First-principles data

Ti$_3$BiTe [P2$_1$/m] by r2SCAN meta-GGA → formation energy -0.46 eV per atom
Hf$_5$Pb$_3$B [P6$_3$/mcm], (11$\bar{2}$0) slab by r2SCAN meta-GGA → work function 4.32 eV
Zn$_2$GeTe$_4$ [I$\bar{4}$] by HSE06+D3 → calculated least direct gap 1.25 eV, calculated band gap with spin-orbit coupling 0.58 eV, density 5.97 g/cm³, energy above competing phases 22 meV/atom
Si$_{24}$TeSe$_{47}$ [P1] by rev-vdW-DF2 → volume 27.9 Å³ per atom
Sr$_7$Al$_{12}$MoO$_{24}$Se$_2$ [Cm] by HSE06 hybrid DFT → calculated band gap 2.60 eV
(NH$_3$OH)$_2$C$_4$O$_4$N$_{10}$·H$_2$O [P$\bar{1}$] by r2SCAN+rVV10 → bulk modulus 26 GPa
BeAl2GeN4 [I-42m] by r2SCAN meta-GGA → volume 9.9 Å³ per atom
La$_3$IrSi$_6$O$_{18}$ [P3] by HSE06 hybrid DFT → calculated band gap 4.03 eV